First-principles data

Compound	System	Theory	Remark	Charge state stable throughout the band gap of amorphous InGaZnO₄ [e]
an O vacancy near the interface of amorphous HfO2 on amorphous InGaZnO4	3.3 Å into the amorphous HfO2 from interface 2, at a site bonded to 4 Hf	DFT-r2SCAN	one site in one model; shallow levels aren't counted; a lower structure may be missing	2
Zn replacing Al near the interface of an amorphous Al₂O₃ layer on amorphous InGaZnO₄	distance to interface 1 = 1.6 Å, in a-Al₂O₃, O coordination number 4	HISS	one site in one model; shallow levels aren't counted	-1
interstitial H near the amorphous-SiO₂-on-amorphous-InGaZnO₄ interface (model 2)	distance to interface 2 = 0.4 Å, in a-SiO₂, CN(O) = 1 at q = +1, CN(Zn) = 1 at q = -1	DFT-r2SCAN	one site in one model; shallow levels aren't counted; its depth differs with its charge	1